Computed values

## TiC [Fm-3m], slip by 1/2[1-10] on (110), under 2% compressive biaxial strain in the plane
PBEsol on r²SCAN geometries results
remark: not checked against measurements
unstable stacking fault energy (relaxed only along the normal): 2807 mJ/m²

## GaN [P63mc], slip by 1/3[2-1-10] on (0001), in the shuffle set
LDA on r²SCAN geometries results
remark: not checked against measurements
unstable stacking fault energy (also relaxed sideways): 2382 mJ/m²

## Si [Fd-3m], 1/2[110](001) slip, cut between adjacent atomic planes with a spacing of 1.36 Å
r²SCAN results
remark: not checked against measurements
unstable stacking fault energy (relaxed only along the normal): 3029 mJ/m²
fraction of the slip at the energy's maximum (relaxed only along the normal): 0.5
greatest restoring stress (relaxed only along the normal): 26.17 GPa

## Ru [P6<sub>3</sub>/mmc], 1/3[2-1-10](0001) slip
RPBE on r²SCAN geometries results
remark: not checked against measurements
unstable stacking fault energy (relaxed only along the normal): 1398 mJ/m²

## NSc [Fm-3m], 1/2[1-10](110) slip
HSE06 on r²SCAN geometries results
remark: not checked against measurements
unstable stacking fault energy (relaxed only along the normal): 1570 mJ/m²

## ZnS [F-43m], slip by 1/2[1-10] on (111), in the shuffle set, with 2×10²⁰ free electrons per cm³
r²SCAN results
remark: not checked against measurements
unstable stacking fault energy (also relaxed sideways): 833 mJ/m²
fraction of the slip at the energy's maximum (also relaxed sideways): 0.5

## InP [F-43m], 1/2[1-10](110) slip
PBEsol on r²SCAN geometries results
remark: not checked against measurements
unstable stacking fault energy (also relaxed sideways): 1094 mJ/m²

## C [Fd-3m], 1/2[1-10](111) slip, on the shuffle plane, electron density n<sub>e</sub> = 10×10²⁰ /cm³ (free carriers)
LDA on r²SCAN geometries results
remark: not checked against measurements
unstable stacking fault energy (relaxed only along the normal): 8503 mJ/m²